crystal & symmetry & case & theory & remark & result \\
\hline
ordered Mg$_{0.5}$Zn$_{0.5}$O & Cmmm & neutral Zn vacancy (VZn) (site 2 of 2), supercell of 24 atoms & DFT-PBEsol & doubtful: the moment doesn't fit the electron count, so bands are partly filled on this k-mesh & M$_{tot}$ per cell 1.193 μ_B; largest atomic spin magnetic moment 0.170 μ_B \\
(11-20)-oriented CaZnGe surface & P6$_{3}$/mmc & 6.4 Å thick film & vdW-DF3-opt1 & doubtful & DOS within ~0.2 eV of E$_{F}$ 0.514 states/eV per atom \\
(010)-oriented ScPtGa surface & Pnma & 4.3 Å thick film & HISS+SOC & - & work function φ 4.27 eV \\
Ti4Ru5Ga & P4/mmm & (110) surface, 6.5 Å film & DFT-PBEsol & - & DOS within ~0.2 eV of E$_{F}$ 0.866 states/eV per atom \\
Nb$_{2}$Ir$_{2}$GaBi & Fdd2 & - & HISS & - & calculated largest eigenvalue gap in the neighborhood of the Fermi level 1.426 eV; calculated HOMO-LUMO gap 1.426 eV \\
(110)-oriented Ti$_{2}$CoGa surface & P4/mmm & 7.8 Å thick film & r²SCAN+rVV10 & - & surface energy 2.00 J/m^2 \\
Cu2Al5 & R-3m & neutral Cu vacancy, 49-atom cell, Al-rich & DFT-r2SCAN & - & E$_{f}$ 0.65 eV \\
Nb$_{2}$In & I4/mmm & neutral In antisite on the Nb site (InNb), 27-atom host supercell, Nb-rich regime & DFT-PBEsol & - & E$_{f}$ 0.44 eV \\